| formula | space group | method | result | expt. |
|---|---|---|---|---|
| Cs2NaAsI6 | No. 225 | a fit to the RPA's screening (on r2SCAN's bands) | inverse screening length 1.11 Å⁻¹ | - |
| Lu6SbTe5 | No. 164 | r2SCAN+rVV10, from the optical spectrum | plasma frequency of the conduction electrons 4.97 eV | - |
| thallium(I) tellurite (Tl2TeO3) | No. 33 | r2SCAN+rVV10 | crystal density 8.16 g/cm^3; energy of cohesion 3.63 eV per atom | - |
| BiSbTeS2 | No. 160 | HSE06 | theoretical E_g 1.13 eV | - |
| Cd2Br5(CN) | Cm | r2SCAN+rVV10 with independent particles and HSE06's gap, at long wavelengths | Δn(ω→0) in the IPA 0.746; static refractive index in the independent-particle approximation 1.93 | - |
| PrLuO3 | No. 62 | r2SCAN, of the electrons alone, at long wavelengths | RI 2.079; birefringence δ 0.071 | - |
| BaPd12B4 | Im-3 | a learned potential, quasi-harmonic to first order, on a structure that the potential relaxed and DFT didn't | axial thermal expansivity (1/c)(dc/dT) at room temperature from an ML potential 10.2 ppm/K | - |
| WGaAl4 | No. 182 | r2SCAN | ρ_ph(300 K) along the best-conducting direction (r2SCAN) 9.86 μΩ-cm; maximum-to-minimum directional resistivity ratio from the r²SCAN functional 1.59; ρ_ph(77 K) from Ziman's formula with r2SCAN 1.31 μΩ-cm; r2SCAN phonon-limited TCR at room temperature 0.389 % per K; electron transport lifetime τ_tr at room temperature (Drude model, r2SCAN) 27.5 fs; Drude plasma frequency calculated with r2SCAN 3.97 eV | - |
| silver mercuric iodide (Ag2HgI4) | No. 111 | r2SCAN+rVV10 | heat of formation -0.29 eV per atom | - |
| pyrite-type germanium(IV) oxide | - | r2SCAN | heat of formation -1.58 eV per atom | GeO2 (phase not stated): formation enthalpy -580 kJ/mol (298 K) |
| jalpaite Ag3CuS2 | - | r2SCAN | crystal density 6.82 g/cm^3; decomposition energy (negative if stable) 31 meV atom⁻¹; energy of cohesion 3.20 eV per atom | density 6.82 g/cm³ (jalpaite) |
| rubidium calcium hydride (RbCaH3) | No. 221 | HSE06 | theoretical E_g 4.45 eV | - |